{"compound": "InSb3Se3Te3", "system": "two-dimensional structure", "method": "GGA-PBEsol", "remark": "doubtful", "ionisation energy [eV]": 5.34}
{"compound": "Sc2AlN3", "space_group": "C2/c, no. 15", "system": "(010) face, 13.9 Å film", "method": "GGA-PBEsol", "ionisation energy [eV]": 3.94}
{"compound": "Hf2Zr2Te3Se3S2", "system": "two-dimensional structure", "method": "GGA-PBE", "ionisation energy [eV]": 5.13}
{"compound": "TiCl3", "system": "two-dimensional structure", "method": "RPBE", "ionisation energy [eV]": 5.13}